DFT results

compound; space group; case; functional; remark; result
F_O defect in a-In-Ga-O (In/Ga = 1/1); -; O site, originally CN = 3 with r(O–In) = 2.05, 2.06, 2.09 Å, E_C − E_F = 0, w.r.t. ½F2 and ½O2; HSE06 (relaxed in HSE06); "a learned potential made the glass; not checked against measurements; one site in one model"; formation energy (charge +1) -0.75 eV
zinc-blende boron monophosphide; F-43m, cubic; As-on-B substitution (As_B), in the q = +2 charge state; hybrid DFT (HSE06); from a small supercell, whose images affect the defect strongly; "distance from As to P (the 4 nearest P) 2.21 Å; stretching force constant between As and P (the 4 nearest P) 13.6 eV/Å²"
InGaZnO4 (amorphous, quench rate = 3 K/ps); -; Zn atom (bonded to 4 O at 1.95 to 2.07 Å), quenched structure 2, no defects; LAK on r2SCAN geometries; "such values missed their lab check; a learned potential made the glass"; quadrupole coupling C_Q of ⁶⁷Zn -20.0 MHz
hexagonal wurtzite Al0.67Sc0.33N(0001) slab between the C-terminated (111) surfaces of two TiC electrodes shorted together; -; thickness: 8 cation planes, alloy ordering: zigzag chains of the minority cation, electrodes: B1 TiC strained to the film, domain state: single; PBEsol on r2SCAN+rVV10 geometries; "not checked against measurements; the electrode is strained by up to 7.1%; an electrode reconstructed; an interface reacted; a band edge is near the Fermi level in r2SCAN+rVV10, so carriers may spill into the film"; out-of-plane electric field in the film (negative if it opposes the polarization) -7.8 MV/cm